CN2Re5Tc2 (space group P-6m2), rich: C by r2SCAN -> γ (most stable face and termination, C-rich limit) 1.54 J/m², WF of the most easily formed facet in its most stable termination at the carbon-rich chemical potential limit 5.82 eV
Sb4Se3 (space group R-3m) by r²SCAN+D4 -> volume 29 Å3/atom
Al2Sc3 (space group P4_2/mnm) by PBEsol -> bulk modulus B 76 GPa
CaCsSiTe3 (space group P-31m) by HSE06 -> calculated band gap 2.7 eV